{"formula": "third intermediate in the aqueous cleavage of the Si-Si bond of SiF3-Si(OH)3 (a cluster model of silicon) by HF2⁻", "case": "3 further explicit waters, etchant at 1 mol/L, associative path; at this point: with the bond broken and a new group on the center", "xc": "B3LYP-D4/C-PCM", "d(Si–Si) for the bond to the leaving group [angstrom]": 5.036}
{"formula": "GaAlSb2", "sg": "P-4m2", "case": "Pd on Ga's site, an ordered alloy", "xc": "r2SCAN+rVV10", "remark": "the spin is unsure", "number of unpaired electrons (q = -2)": 1, "Pd site-projected magnetic moment inside the PAW augmentation sphere, defect charge -2 [μB]": 0.25}
{"formula": "one adsorbed Si atom on the bare (100) surface of TiC", "xc": "r2SCAN+rVV10", "remark": "this method missed its lab check on barriers", "ΔE_hop, easy direction [eV]": 0.252}
{"formula": "IrSi", "sg": "Pnma", "case": "Ar_i migration, migration through the Si site with Ar kicking out its occupant, in the [010] direction of maximum diffusivity", "xc": "r2SCAN + harmonic transition-state theory", "remark": "not checked against measurements; the small cell strains the interstitial, raising its energy; the small cell strains the saddle, raising its energy; one saddle of the network is mostly a move of host atoms, with an assumed prefactor; a lower path may have been missed; most of the impurity would be trapped at vacancies, so a measured diffusivity would be lower", "log10 diffusivity (m²/s, T = 100 °C)": -39.5, "log10 diffusivity (m²/s, T = 400 °C)": -25.1, "log10 diffusivity (m²/s, T = 800 °C)": -18.4, "diffusion activation energy Q (from the slope of the Arrhenius plot at 400 °C) [eV]": 2.39, "log₁₀[D₀/(m² s⁻¹)] at 400 °C": -7.2}
{"formula": "a-Al2O3/a-InGaZn4O7 stack", "case": "O atom (bonded to 3 Al at 1.72 to 1.88 Å and 1 Zn at 2.08 Å; 2.4 Å from the defect's centre; 2.0 Å into the amorphous Al2O3 from the interface) at an O vacancy (charge +2; 0.1 Å into the amorphous Al2O3 from the interface) in a stack", "xc": "HSE", "remark": "one small model of the interface; includes a wider rearrangement of the stack", "q_IAO(O) in the ground state [e]": -0.95}
{"formula": "monoclinic Hf0.75Zr0.25O2, space group P21/c, with Ti substituted on 3.12% of the cation sublattice", "case": "zero pressure, one Hf23Zr8TiO64 SQS", "xc": "HSE06 on r2SCAN+rVV10 geometries", "remark": "not checked against measurements", "computed bandgap (counting any defect levels) [eV]": 4.65}
{"formula": "entrance-channel complex of the gas-phase IrCl(CO)3 + H2O2 → Ir(OOH)(CO)3 + HCl protolysis", "case": "singlet state", "xc": "ωB97M-V//ωB97X-D3(BJ)", "remark": "not checked against measurements", "relative enthalpy ΔH at 298 K (isolated reactants taken as zero) [kJ/mol]": -25.2}
{"formula": "ZnSnO3 glass", "case": "reaction Sn-O + H2O → Sn-OH + H-O of one molecule with one Sn-O bond, one reaction site selected for a low transition state, bond length 2.02 Å, 5 O on the attacked Sn, 1 Zn and 2 Sn on the leaving O, angles to that bond at O of 117° and 141°", "xc": "transition-state theory on r2SCAN+rVV10", "remark": "not checked against measurements; a learned potential made the glass; other bonds change too; the search is unsure in glasses with a metal; includes the molecule's move from another atom, where it may react more easily; rough, as the saddle's unstable mode wasn't resolved; no tunnelling or back reaction", "log10(k/s⁻¹) at 400 °C, with the molecule already next to the bond": 9.8, "log10(k/s⁻¹) at 900 °C, with the molecule already next to the bond": 11.2}
{"formula": "O dangling bond (backed by three Hf) near the interface of amorphous HfO2 on monolayer WS2", "case": "1.8 Å into the amorphous HfO2 from interface 1, total charge 0, reaction: O-H + H′2 → O-H′ + HH′", "xc": "RPBE", "remark": "one path at one site in one model; an end point may not be fully relaxed; the path dips below its end; not checked against measurements", "reaction energy, ΔE [eV]": 0.00}
{"formula": "HfZrO4", "sg": "Pc", "case": "Hf-site W neighboring O-site C, polar orthorhombic phase, Hf and Zr in alternate (001) planes, charge -2, on the O site with 2 Hf at 2.13 to 2.25 Å and 2 Zr at 2.13 to 2.26 Å, atom: Hf with 6 O at 2.08 to 2.21 Å and 1 C at 2.25 Å, 2.2 Å from the defect", "xc": "r2SCAN ΔSCF", "remark": "such values missed their lab check, which had only other elements; the frozen core may make Hf's shifts 10 to 20% too large; less sure, as charge may have moved towards the hole", "E_B(Hf 4f) − E_B(Hf 4f, perfect crystal) [eV]": -0.95, "ΔE_B(Hf 4f) due to final-state effects (vs. the pristine host) [eV]": -0.38}
{"formula": "F on O's site in amorphous InGaZnO4", "case": "at an O site originally bonded to Ga at 2.02 Å, In at 2.11 Å, In at 2.16 Å, In at 2.29 Å", "xc": "HSE", "remark": "a learned potential made the glass; not checked against measurements; one site in one model", "Fermi level, counted upwards from the conduction band minimum, at which the ion takes two electrons and parts into a neutral O vacancy and a distant ion (charge +1) [eV]": 0.64}
{"formula": "zinc blende SiGe", "sg": "F-43m", "case": "interstitial O neighboring interstitial H, atomically ordered alloy, net magnetization 0 μB/cell (q = +1), 1 μB/cell (q = 0), metastable structure at q = +1", "xc": "DD-r2SCAN", "remark": "one charge is never the lowest (negative U); one vibration describes it poorly; such values missed their lab check", "Huang–Rhys S of the final charge state +1 after a vertical transition at the geometry of charge state 0": 19, "effective harmonic phonon energy of the q = +1 potential energy curve in the +1/0 configuration coordinate diagram [meV]": 39, "Huang–Rhys S of the final charge state 0 after a vertical transition at the geometry of charge state +1": 4.8, "effective harmonic phonon energy of the q = 0 potential energy curve in the +1/0 configuration coordinate diagram [meV]": 43, "emission FWHM at 0 K for electron capture in charge state +1 [eV]": 0.04}
{"formula": "elementary step (CH3)2NNH2* → CH3N(CH2)NH2* + H* on NH-covered Rh(111) with 7.9 preadsorbed NH per nm²", "case": "periodic surface cell of 1.01 square nanometres", "xc": "RPBE//rev-vdW-DF2", "remark": "the barrier may be too high, as the path starts above the reactants' lowest state", "forward barrier E_a,fwd, referenced to the adsorbed reactant [eV]": 2.00, "E_TS − E(gas-phase reactant) [eV]": 2.03}
{"formula": "a shorted capacitor of wurtzite Al0.75Y0.25N (0001) between Hf-ended HfN(111) electrodes", "case": "8 cation planes thick, ordered alloy with zigzag chains of the rarer cation, rock-salt HfN strained to fit the film, abrupt single-domain model", "xc": "r2SCAN+rVV10", "remark": "not checked against measurements", "minor principal strain imposed on the electrode to fit the film (positive in tension) [%]": 0.8, "algebraically larger principal strain of the electrode made commensurate with the film (compression negative) [%]": 4.8}
{"formula": "ZnO (P63mc) with P on 2.78% of the Zn sites (1.2×10²¹ cm⁻³)", "case": "periodic array of neutral dopants, at the undoped r2SCAN lattice, lowest competing form, site symmetry 3m", "xc": "r²SCAN", "remark": "not checked against measurements", "energy relative to the preferred form with site symmetry m [eV]": 0.15, "average bond length around P [angstrom]": 1.567, "shortest bond length around P [angstrom]": 1.567, "longest P nearest-neighbor bond length [angstrom]": 1.568, "distance of P from the ideal lattice position [angstrom]": 0.01}
{"formula": "beta-Ga2O3", "case": "O vacancy neighboring O-site S, ground-state structure at each charge state q", "xc": "r²SCAN", "remark": "the pair may not be bound; not checked against measurements", "lowest of the three principal elastic dipole components, charge +4, Fermi level pinned to the VBM (positive = lattice dilation) [eV]": 6.8, "median eigenvalue of P_ij for q = +4 and E_F = E_v (positive = lattice expansion) [eV]": 17.6, "P_max(q = +4, E_F = E_VBM), largest eigenvalue of the elastic dipole tensor (positive = expansion) [eV]": 31.1}
{"formula": "the aqueous cleavage of the Si-N bond of Si(OH)F2-NHSiH3 (a cluster model of silicon nitride) by HF with H3PO4", "case": "3 further explicit waters, etchant at 1 mol/L, its parts already together, associative path", "xc": "LC-ωPBE-D3(BJ)/SMD//B3LYP-D4", "remark": "this method missed its lab check; ωB97M-V's Si-N barriers are far below those from measured etch rates", "free energy of activation ΔG_act (25 °C, max. rise from reactants or any prior minimum) [kJ/mol]": 38.2, "log10(k_Eyring/s⁻¹) per bond at 25 °C with 1 mol/L pre-associated etchant": 6.1}
{"formula": "B3 AlAs", "case": "Al-site Ti, charge state +1", "xc": "r²SCAN", "mean Bader charge on 4 As atoms at 2.5 Å from the defect centre [e]": -1.74, "mean Bader charge on 10 Al atoms at 4.0 Å from the defect centre [e]": 1.98, "QTAIM charge of a single Al atom 4.1 Å away from the defect centre [e]": 1.99}
{"formula": "Ge(111), with one F on each top Ge atom", "case": "etch step (*Ge)GeF3 + Br2(g) → *GeBr + GeBrF3(g) (Br2 breaking the last Ge-Ge back bond; once the site has reacted with 2 F2), 1.25 nm² cell", "xc": "r2SCAN+rVV10", "remark": "not checked against measurements; an adsorbed atom starts beneath the surface", "E_ads before reaction (negative = bound) [eV]": -0.36, "ΔE_r from isolated reactants to desorbed products [eV]": -1.70}
{"formula": "amorphous Ga-Zn oxide (Ga:Zn = 5:1)", "case": "Zn atom (with a share of the trapped electrons; neighbours O at 1.93, 2.00 and 2.12 Å; nearest metal Ga at 2.58 Å; 1.67 Å from the defect) at an O vacancy with one H 2.4 Å away (charge -1; as H on metal; the missing O was bonded to 2 Ga and 1 Zn; the metals nearest to the vacant site are Ga at 1.5 Å, Zn at 1.7 Å, Ga at 2.1 Å, Ga at 2.6 Å and Ga at 2.9 Å)", "xc": "r2SCAN ΔSCF", "remark": "not checked against measurements; a learned potential made the glass; metals trap two of the electrons; without the cell's charged background, about 0.2 eV higher per unit of positive charge", "Zn 2p chemical shift in binding energy, referenced to the average of all Zn sites in the defect-free film [eV]": -0.45}
{"formula": "Al", "sg": "Fm-3m", "case": "substitutional Cu impurity", "xc": "PBEsol on r2SCAN geometries", "remark": "not checked against measurements", "solution energy of Cu relative to bulk Cu [eV]": -0.15}
{"formula": "p(2×2)-reconstructed Si(100) (initially bare, buckled dimers) after an uptake of 13.5 F atoms nm⁻²", "case": "one impact of a neutral 25 eV Xe atom, normal incidence, aim point 0.1 Å from the highest-lying Si, line–atom distances 1.30 Å (F, 0.8 Å above top) and 1.50 Å (F, 0.6 Å above top), 0 K slab", "xc": "r2SCAN molecular dynamics", "remark": "not checked against measurements; the slab is thin for this impact; one trajectory, not a mean", "reflected Xe kinetic energy [eV]": 1.31, "ratio of outgoing to incoming kinetic energy for scattered xenon [%]": 5.2, "exit angle of the scattered Xe from the surface normal [deg]": 21, "angle through which the reflected Xe projectile is deflected from its original direction [deg]": 159}
{"formula": "hydroxylated α-cristobalite SiO2(101) with 4.9 single silanols per nm²", "case": "reaction O-Mn(iPr-amd)* + N2H4 → O-Mn(NHNH2)* + HiPr-amd (co-reactant's ligand exchange; following O-H* + Mn(iPr-amd)2 → O-Mn(iPr-amd)* + HiPr-amd; the grafted Mn is bonded to one O and one OH of the surface; iPr-amd = N,N'-diisopropylacetamidinato), 1.63 nm² simulation cell", "xc": "transition-state theory on HSE06-D3(BJ)//r2SCAN+rVV10", "remark": "r2SCAN+rVV10 missed its lab check on barriers; a barrierless path may exist; a lower path may exist; the products lie above the transition state", "log10 k_ads→TS (k in s⁻¹) at 400 °C": 7.8}
{"formula": "monoclinic ZrO2", "sg": "P2_1/c", "case": "Zr-site Ga neighboring O-site Cl, charge +1, spin 1/2, on the O site with 3 Zr at a mean 2.09 Å, about C1 symmetry, nucleus: Zr with 7 O at 2.05 to 2.30 Å, 2.05 Å from the atom with the most spin", "xc": "HSE", "remark": "this charge is never the stable one; the isotropic part is numerically unsure by about 3 MHz; the isotropic part lacks core polarization", "⁹¹Zr isotropic hyperfine coupling constant [MHz]": 12.9}
{"formula": "bare Ru(0001)", "case": "band of the W-C stretch of C bonded to O, two Ru and W (mixed with the W-C stretch of C bonded to O and W; one mode per cell) at the reacting site after the step W(CO)5* → W(CO)4* + CO* (earlier: W(CO)6 dissociates at its bond to CO), 1.0 nm² cell", "xc": "GGA-PBEsol", "remark": "such values missed their lab check in r2SCAN+rVV10; the product may have lower forms", "wave number (harmonic) [1/cm]": 454}
{"formula": "BN", "sg": "F-43m", "case": "N vacancy neighboring N-site S, charge +1, spin 1/2, about Cs symmetry, nucleus: N with 4 B at 1.55 to 1.58 Å, 3.14 Å from the atom with the most spin, mean of 2 alike", "xc": "HSE", "remark": "a lower, rearranged state exists; the sign means little, as η is near 1", "C_Q(¹⁴N) [MHz]": 0.65, "EFG asymmetry (V_xx − V_yy)/V_zz": 0.95}
{"formula": "Al(N(CH3)2)2(dmap) adsorbed on Al/Cu-terminated η2-CuAl(001) (axes b < c < a)", "case": "dmap: 1-dimethylamino-2-propoxide", "xc": "rev-vdW-DF2", "remark": "this method missed its lab check on binding energies", "G_ads (harmonic), 10 Pa, 200 °C [eV]": -1.51, "G_ads (harmonic), 10 Pa, 300 °C [eV]": -1.15, "G_ads (harmonic), 10 Pa, 400 °C [eV]": -0.79}
{"formula": "rearranged amorphous Al2O3 with OH, then modified by adding 7.2 HF per nm²", "case": "recoil ejection of AlF2 from the surface, kick away from the surface along its normal, on AlF2 as a whole, 1 Al-O and 2 Al-F anchoring bonds, Al 1.99 Å below the topmost atom, 1.11 nm² cell, 0 K", "xc": "PBEsol on r2SCAN geometries", "remark": "not checked against measurements; a learned potential made the glass", "E_removal (neutral AlF2 to infinite separation, unrelaxed) [eV]": 9.20}
{"formula": "the reaction Ir(CH2CH)(C2H4)* → Ir(C2H4)* + CH2CH* on Ir(100)", "xc": "optB88-vdW//rev-vdW-DF2", "remark": "this method puts whole depositions too far uphill", "Δ_rE for separately adsorbed species [eV]": -0.14}
{"formula": "Rh(acac) + HF → RhH(acac)F (oxidative addition, gas phase)", "case": "acac: acetylacetonate", "xc": "transition-state theory with Eckart tunneling on ωB97M-V//ωB97X-D3(BJ)", "remark": "this method missed its lab check on rates; a ground state's spin is unsure; needs a change of spin, so may be far slower; another path, which needs no crossing of spins, may set the rate; may be far slower at low pressure", "log10 of the singlet-channel high-pressure limiting rate coefficient in cm³ molecule⁻¹ s⁻¹ at 100 °C": -14.5, "log10 of the singlet-channel high-pressure limiting rate coefficient in cm³ molecule⁻¹ s⁻¹ at 200 °C": -14.3, "log10 of the singlet-channel high-pressure limiting rate coefficient in cm³ molecule⁻¹ s⁻¹ at 300 °C": -14.2, "log10 of the singlet-channel high-pressure limiting rate coefficient in cm³ molecule⁻¹ s⁻¹ at 400 °C": -14.1}
{"formula": "interstitial Mn inside the layer in free-standing monolayer 2H-MoSe2", "xc": "HSE", "most stable charge state for E_F at midgap [e]": 0.00, "maximum stable charge state [e]": 1, "most negative thermodynamically stable charge [e]": -1}
{"formula": "amorphous In-Ga oxide (In:Ga = 1:5)", "case": "O atom (bonded to 1 In and 2 Ga; 2.83 Å from the defect) at interstitial H (charge -1; as a hydroxyl; nearest metals Ga at 2.5 Å, Ga at 2.5 Å, Ga at 2.6 Å, Ga at 2.6 Å and Ga at 2.9 Å)", "xc": "r²SCAN", "remark": "not checked against measurements; a learned potential made the glass; metals trap two of the electrons, and in HSE06 such forms are almost never as stable as charge +1; includes a lasting rearrangement of the glass; without the cell's charged background, about 0.2 eV higher per unit of positive charge; with the core hole its sign may differ", "initial-state contribution to the O 1s binding energy shift from the average over O atoms in the defect-free film [eV]": 0.35, "initial-state chemical shift of the O 1s XPS binding energy from the same atom's defect-free value [eV]": -0.09}